DFT results

When the (100) facet of Y4CSn2 [I4/mmm] (11.8 Å thick layer) is calculated with r2SCAN+rVV10, the work function is 3.37 eV.
When the (10-10) facet of Sc3Pt3CuGe2 [P-62m] (22.7 Å thick layer) is calculated with HSE06, the work function is 3.93 eV.
When the (11-20) facet of Y2Cu6Al [P-3m1] (10.7 Å thick layer) is calculated with r2SCAN+SOC, the work function is 4.21 eV.
We ran HSE06 on a (001) film of Ti3Ni (approximately 8 Å thick, with Fe on the outermost Ni sites) and found that its work function is 4.21 eV.